Calculated properties

1. dolomite-type barium titanium borate: r²SCAN theoretical density 4.18 g/cm3, energy relative to competing phases -15 meV per atom, energy of cohesion 6.64 eV atom⁻¹
2. RbCu2TaSe4 in Ama2: r²SCAN theoretical density 5.45 g/cm3, energy relative to competing phases -13 meV per atom, energy of cohesion 4.21 eV atom⁻¹
3. AgHgSI in P212121: r2SCAN+rVV10 theoretical density 6.73 g/cm3, energy relative to competing phases -7 meV per atom, energy of cohesion 2.37 eV atom⁻¹ [experimental value: AgHgSI (high-temperature orthorhombic): density = 6.67 g/cm³ (directly measured density)]
4. orthorhombic silver sulfate: PBE theoretical density 5.02 g/cm3, energy relative to competing phases -68 meV per atom, energy of cohesion 3.78 eV atom⁻¹ [experimental value: density = 5.45 g/cm³ (orthorhombic)]
5. tistarite (titanium(III) oxide): HSE06 theoretical density 4.63 g/cm3 [experimental value: density = 4.6 g/cm³ (trigonal)]
6. Co2SeI2 in I-4m2: r2SCAN+rVV10 theoretical density 5.22 g/cm3, energy of cohesion 3.37 eV atom⁻¹
7. La4O4Se3 in Amm2: PBE theoretical density 6.05 g/cm3, energy relative to competing phases -37 meV per atom, energy of cohesion 6.24 eV atom⁻¹ [experimental value: density = 6.19 g/cm³ (single crystal, directly measured density)]
8. Ti2O3(SO4) in Fdd2: r²SCAN theoretical density 2.22 g/cm3, energy relative to competing phases 61 meV per atom, energy of cohesion 5.71 eV atom⁻¹
9. intermetallic NiBi2 in P2_1/m: r2SCAN+rVV10 theoretical density 10.79 g/cm3, energy relative to competing phases 38 meV per atom, energy of cohesion 3.30 eV atom⁻¹, density of states at the Fermi level 0.52 per eV per atom
10. cubic perovskite strontium ferrate(IV) in Pm-3m: PBE theoretical density 5.61 g/cm3, energy relative to competing phases -14 meV per atom, energy of cohesion 5.17 eV atom⁻¹, density of states at the Fermi level 0.22 per eV per atom [experimental value: density = 5.488 g/cm³ (perovskite, from unit-cell volume)]
11. Ti2OCl in P-3m1: r2SCAN+rVV10 theoretical density 4.32 g/cm3, energy relative to competing phases 175 meV per atom, energy of cohesion 5.50 eV atom⁻¹, density of states at the Fermi level 0.59 per eV per atom
12. U4FeSi3 in I4/mcm: r²SCAN theoretical density 12.10 g/cm3, energy of cohesion 5.39 eV atom⁻¹, density of states at the Fermi level 0.79 per eV per atom
13. lanthanum yttrium oxide in Cm: r²SCAN theoretical density 5.96 g/cm3, energy relative to competing phases 30 meV per atom, energy of cohesion 7.06 eV atom⁻¹
14. silver beryllium indium telluride (AgBe2InTe4) in I-4: r2SCAN+rVV10 theoretical density 5.72 g/cm3, energy relative to competing phases 22 meV per atom, energy of cohesion 3.32 eV atom⁻¹
15. lithium copper antimonide (Li2CuSb) in F-43m: PBE theoretical density 5.19 g/cm3, energy relative to competing phases 10 meV per atom, energy of cohesion 2.79 eV atom⁻¹
16. potassium palladium germanide (KPdGe2) in R-3m: r2SCAN+rVV10 theoretical density 5.10 g/cm3, energy relative to competing phases 98 meV per atom, energy of cohesion 3.64 eV atom⁻¹, density of states at the Fermi level 0.53 per eV per atom